DFT results

| Crystal | Case | Functional | Remark | Cl 2p3/2 core-electron binding energy (CEBE) from the adsorbate-free substrate's vacuum level on a scale anchored to one measured line [eV] |
|---|---|---|---|---|
| amorphous InGaZnO₄ surface with OH at an areal density of 6.9 nm⁻² | Cl atom (bonded to Ga of the surface) of reacted MoO2Cl2 (split into ClMoO2 (on O) and Cl (on Ga)), 0.86 nm⁻² coverage | r2SCAN ΔSCF on r2SCAN+rVV10 geometries | its lab check passed, but had no case like this; one small patch, and a learned potential made the glass; the surface is metastable, as it has a lower form; other products may be lower | 203.51 |